First-principles data

r²SCAN+U+rVV10 gives a (112)-oriented VBO4 surface [I-4, tetragonal] a surface energy of 0.44 J/m2.
r2SCAN gives Zr5YN8 [Pmn21, orthorhombic] a density of 6.05 g/cm³, an energy above competing phases of 137 meV/atom, a cohesive energy of 6.74 eV/atom and a states at Fermi level of 0.37 per eV per atom.